Crystal, Symmetry, Theory, Heat of formation [eV per atom]
Ba5IrIn, C2/c, DFT-r2SCAN, -0.27
Ir11Zn6B5, Pmm2, DFT-r2SCAN, -0.31
GdNiB5O10, P21/c, r2SCAN+U, -2.74
Pt6Cu5Au, Immm, DFT-r2SCAN, -0.11